DFT results

Ti3Sn (Cmcm) (+2% biaxial strain in the (010) plane, other dimensions held) was studied in DFT (PBE), where its computed bandgap energy equals 0.00 eV.

Within PET-MAD-S 1.6 (machine-learned potential), InGaS3 (P63/mmc) is found to have a C44 of 39.82 GPa, a Hill-averaged Poisson ratio of 0.340, a vL (polycrystal) of 5.196 km/s, a speed of sound (shear waves, polycrystal) of 2.560 km/s and an elastic Debye temperature θD of 309.3 K.

HfVSe4 (Cmmm) was studied in HSEsol, where its net spin moment equals 0.21 μ_B/atom.

CdZn3S3Se (P3m1) was studied in GLLB-SC, where its harmonic mean of the directional hole effective masses equals 0.404 m₀.

Ba₃CdF₈ (Pm) (under uniaxial strain of +1.2% in the [100] direction) was studied in DFT (PBEsol), where its strain energy equals 0.273 meV per atom and its uniaxial stress σ (positive in tension) equals 0.714 GPa.

Pd2Na (P63/mmc) (+2.4% biaxial strain in the (0001) plane) was studied in DFT (PBE), where its near-Fermi-level density of states (DOS, window half-width ≈ 0.4 eV) equals 0.668 states/eV per atom, its strain energy equals 9.736 meV per atom and its average in-plane normal stress (+ tensile, − compressive) equals 3.489 GPa.

Hf₃Si₃N₈ (R3) was studied in DFT (PBE), where its volume equals 11.8 Å^3/atom.

In₂CS (R3m) (biaxial ε∥ = -1%, (0001) plane) was studied in DFT (PBEsol), where its εzz (z normal to the (0001) plane) equals 0.533 %.